Computed values

Cr<sub>7</sub>O<sub>12</sub>Sb (space group R-3, #148)
functional: r²SCAN+U+rVV10
net magnetic moment: 0.00 μB per atom

AgCaCoF<sub>6</sub> (space group P-1, #2)
functional: r²SCAN+U
net magnetic moment: 0.00 μB per atom

CaSn8 (space group R-3m)
functional: r2SCAN
net magnetic moment: 0.00 μB per atom

CrMn<sub>6</sub>O<sub>7</sub> (space group P4<sub>2</sub>/mmc, #131)
functional: r²SCAN+U
net magnetic moment: 0.00 μB per atom